Calculated properties

When a (100) slab of ordered Cd0.6Hg0.4Se0.2Te0.8 in Imm2 (6.8 Å thick film) is calculated with HSE06, the surface formation energy is 0.2 J m-2.
We ran PET-MAD-S 1.6+D3(BJ) (machine-learned potential) on a (100) slab of Be2SrP2 in I4/mmm (9.1 Å thick film) and found that its surface formation energy is 1.4 J m-2.
When the (11-20) surface of Mg3Au2Ag2 in R-3m (9.2 Å film) is calculated with MACE-MPA-0 (machine-learned potential), the surface formation energy is 0.7 J m-2.
We ran BLYP on a (100) slab of Ni2RhRu in I-4m2 (3.6 Å thick film) (remark: doubtful: it includes the strain energy of another functional's geometry) and found that its surface formation energy is 2.0 J m-2.
When the (110) surface of RhCo2Al3 in P4/mmm (4.1 Å film) is calculated with PBEsol, the surface formation energy is 2.4 J m-2.
We ran PET-MAD-S 1.6 (machine-learned potential) on a (010) slab of AlAg5La6 in Cmmm (8.0 Å thick film) and found that its surface formation energy is 0.8 J m-2.
We ran LDA on a (100) slab of Pd5V in Cmmm (5.8 Å thick film) (remark: doubtful: it includes the strain energy of another functional's geometry) and found that its surface formation energy is 2.4 J m-2.
When a (110) slab of InAgZr2 in P4/mmm (4.4 Å thick film) is calculated with r²SCAN+rVV10, the surface formation energy is 1.6 J m-2.
When the (110) surface of FeAuZn in P4/nmm (8.3 Å film) is calculated with PBEsol, the surface formation energy is 1.5 J m-2.
When a (010) slab of Cu2AgCa2 in C2/c (5.6 Å thick film) is calculated with HSE06 (remark: doubtful: it includes the strain energy of another functional's geometry), the surface formation energy is 0.8 J m-2.
When a (110) slab of MnTlCs2Cl6 in Fm-3m (7.5 Å thick film) is calculated with HSE06 (remark: doubtful: it includes the strain energy of another functional's geometry), the surface formation energy is 0.1 J m-2.
When a (10-10) slab of Cu2NiSr in R-3m (7.1 Å thick film) is calculated with r2SCAN, the surface formation energy is 1.4 J m-2.